Simulation summary

Q: What does DFT (r2SCAN) give for Na2Rh6Tl2Pb3 [P3m1]?
A: The volume is 19.4 Å³ per atom.

Task: estimate the r2SCAN+rVV10 result for CsGaSe2 [I-4m2].
Answer: volume 29.1 Å³ per atom

Q: What does PBE+U give for CoFeO3 [R3c]?
A: The largest atomic moment is 3.79 μB, the magnetisation is 0.00 T and the lead of parallel spins over the best other order is -176 meV per magnetic atom.

Q: What does diffusion Monte Carlo on cohesion (with LDA's fixed nodes, against r2SCAN) give for barium tellurate [C2/c]?
A: The correction by diffusion Monte Carlo to the cohesive energy is -0.26 eV per atom.

Task: estimate the DFT-PBEsol result for Ba2Cu4Zr3S10 [C2/m].
Answer: formation energy -1.32 eV per atom

Q: What does DFT (r2SCAN) give for V4CP3 [P63/mmc]?
A: The volume is 12.1 Å³ per atom.

Q: What does DFT (r2SCAN) give for Cs4K12Ba [P-6m2]?
A: The volume is 88.9 Å³ per atom.

Task: estimate the r2SCAN+rVV10 result for SrNi3O6 [C2/m].
Answer: volume 12.0 Å³ per atom

Task: estimate the DFT (LDA) result for SrPb3 [P63/mmc].
Answer: magnetic moment 0.00 μB per atom

Q: What does r2SCAN+U give for manganese orthogermanate [Pnma]?
A: The formation energy is -2.01 eV per atom.

Q: What does DD-r2SCANH with spin-orbit coupling give for Li2PdO3 [C2/m]?
A: The excess of the least direct gap over the band gap by DD-r2SCANH is 0.17 eV.

Q: What does DFT (r2SCAN) give for NbMo2Al(001) surface [P42/mmc] (another cut)?
A: The surface energy is 2.71 J/m².

Task: estimate the DFT-PBEsol result for Ba3Tm4O9 [R3].
Answer: formation energy -3.35 eV per atom

Q: What does DFT-PBE give for TiCoSn [F-43m]?
A: The density is 7.10 g/cm³, the energy above competing phases is 67 meV/atom, the cohesive energy is 4.81 eV/atom and the states at Fermi level is 1.59 per eV per atom.

Q: What does r2SCAN+rVV10 give for TlPb4SbO6 [Cmm2]?
A: The volume is 19.6 Å³ per atom.

Task: estimate the r2SCAN+U result for CdNiTc2O6 [Pc].
Answer: density 6.94 g/cm³ and energy above competing phases 51 meV/atom

Q: What does DFT-PBE give for Ca2NiMnO6 [P21/c]?
A: The theoretical band gap is 0.09 eV.

Task: estimate the DFT-PBE result for BaCe3O4Cl4 [P4mm].
Answer: magnetic moment 0.00 μB per atom

Task: estimate the r2SCAN+U result for Sc3CrO6 [R-3] (remark: the magnetic order is undecided).
Answer: magnetic moment 0.30 μB per atom

Q: What does r2SCAN+U give for tungsten tetrafluoride [Fmmm]?
A: The theoretical band gap is 1.77 eV.

Q: What does r2SCAN+U give for Cs2CrCl4 [Cmce] (remark: the magnetic order is undecided)?
A: The magnetic moment is 0.57 μB per atom.

Task: estimate the r2SCAN+U+rVV10 result for Mn5Ga2Cl12 [Pm] (remark: the magnetic order is undecided).
Answer: largest atomic moment 4.51 μB, magnetisation 0.62 T and lead of parallel spins over the best other order -0.3 meV per magnetic atom

Q: What does r2SCAN+D3 give for MgHAsO4 [P2/c]?
A: The magnetic moment is 0.00 μB per atom.

Q: What does hybrid DFT (HSE06) give for HgZnS2 [I-42d]?
A: The theoretical band gap is 1.66 eV.